Simulation summary

With r²SCAN, we obtain for YSiGe (space group P6̄m2, No. 187) (P6̄m2 atomic arrangement with 33% mixed pairs) a formation energy per atom of -0.51 eV atom⁻¹.
Calculations on niccolite (NiAs) ((0001) plane strained biaxially by +2.25%) with LDA (remark: without LO-TO splitting) yield a highest Γ-point phonon frequency of 318 cm^-1.
With SOGGA, we obtain for Pb₂Mn₂STe₃ (space group C2/m, No. 12) (remark: not the ground state) a magnetization M of 1.25 μ_B/atom.
Calculations on LaZnGe (space group P6₃/mmc, No. 194) with WC yield a volume per atom of 22.4 Å^3/atom.